First-principles data

reaction Mo(PhEt)2* + O* → Mo(PhEt)* + cyclo[C(CH2CH3)(O)CHCHCHCHCH]* on Mo(321), PhEt: ethylbenzene by r2SCAN+rVV10//rev-vdW-DF2 (remark: this method puts whole depositions too far uphill) => reaction energy with each species adsorbed separately 1.05 eV
breakdown of CH2C(O)CHCC(CC)CC already adsorbed on ruthenium (10-11) into CH2C(O)CHCC(C)CC* and adsorbed C by RPBE//rev-vdW-DF2 (remark: not checked against measurements) => reaction energy with each species adsorbed separately -0.69 eV